DFT results

1. surface step Al(C₂H₅)₃(ads) → Al(C₂H₅)₂(ads) + C₂H₅(ads) on Al/Rh-terminated RhAl(110) with a preadsorbed CH₂CHCH₂ coverage of 3.0 nm⁻², supercell area of 1.01 nm²: optB88-vdW//rev-vdW-DF2 (remark: the same calculation in rev-vdW-DF2 missed its lab check on clean surfaces' barriers; it may split as it lands; the barrier may be too high, as the path starts above the reactants' lowest state; no saddle was found on the path) barrier along the proposed path, relative to the adsorbed reactant 0.52 eV
2. CoH(PF₃)₄* dissociation to Co(PF₃)₄* + H* over Si-precovered, Si-terminated CoSi₂(111) (16.1 adatoms/nm²), supercell area of 1.49 nm²: RPBE//rev-vdW-DF2 (remark: no saddle, and the path may rise further; the reactant is unbound in this method, so this means little) barrier along the proposed path, relative to the adsorbed reactant 0.56 eV
3. the reaction MoO2(HBr)(NH2)Br* → MoO2(NH2)Br* + HBr* on Mo/N-terminated β-Mo2N(001): RPBE//rev-vdW-DF2 (remark: the program warned about an electronic state; no saddle was found on the path; the top lies below the separated reactants or products) barrier along the proposed path, relative to the adsorbed reactant -0.03 eV
4. the reaction Si2H6* → SiH3SiH2* + H* on Si-terminated NbSi2(10-12) precovered with 7.8 CH3O per nm², 1.53 nm² cell: r²SCAN+rVV10//rev-vdW-DF2 (remark: the same calculation in rev-vdW-DF2 missed its lab check on clean surfaces' barriers; the surface itself rearranges; an adsorbed state may be short-lived; it may split as it lands; the barrier may be far too high, as the top wasn't joined to the reactant; no saddle, as the path falls straight to the products) barrier along the proposed path, relative to the adsorbed reactant 1.13 eV
5. the reaction SiHCl2* → SiHCl* + Cl* on Si/Ti-terminated C54-TiSi2(131) (axes a < b < c): r²SCAN+rVV10//rev-vdW-DF2 (remark: the same calculation in rev-vdW-DF2 missed its lab check; no saddle, as the path falls straight to the products; the top lies below the separated reactants or products) barrier along the proposed path, relative to the adsorbed reactant -0.23 eV